DFT results

We ran DFT-r2SCAN on Y4Pd5Pt (space group C2/m) and found that its orbital-resolved DOS at E_F for Y 4d (eV⁻¹ per Y atom) is 0.60, its orbital-resolved DOS at E_F for Pd 4d (eV⁻¹ per Pd atom) is 0.11 and its orbital-resolved DOS at E_F for Pt 5d (eV⁻¹ per Pt atom) is 0.17. When Y₂Pd₄In₃ (space group Cmce, #64) is calculated with DFT-r2SCAN, the orbital-resolved DOS at E_F for Y 4d (eV⁻¹ per Y atom) is 0.75, the orbital-resolved DOS at E_F for Pd 4d (eV⁻¹ per Pd atom) is 0.22, the orbital-resolved DOS at E_F for In 5s (eV⁻¹ per In atom) is 0.055 and the orbital-resolved DOS at E_F for In 5p (eV⁻¹ per In atom) is 0.48. When Sr₆IrIn₂ (space group P2₁/c, #14) is calculated with DFT-r2SCAN, the orbital-resolved DOS at E_F for Sr 4d (eV⁻¹ per Sr atom) is 0.35, the orbital-resolved DOS at E_F for Ir 5d (eV⁻¹ per Ir atom) is 0.18, the orbital-resolved DOS at E_F for In 5s (eV⁻¹ per In atom) is 0.017 and the orbital-resolved DOS at E_F for In 5p (eV⁻¹ per In atom) is 0.98. When GdRuGa3 (space group Pm-3m) is calculated with DFT-r2SCAN, the orbital-resolved DOS at E_F for Gd 5d (eV⁻¹ per Gd atom) is 0.35, the orbital-resolved DOS at E_F for Gd 4f (eV⁻¹ per Gd atom) is 0.035, the orbital-resolved DOS at E_F for Ru 4d (eV⁻¹ per Ru atom) is 0.68, the orbital-resolved DOS at E_F for Ga 4s (eV⁻¹ per Ga atom) is 0.039 and the orbital-resolved DOS at E_F for Ga 4p (eV⁻¹ per Ga atom) is 0.18.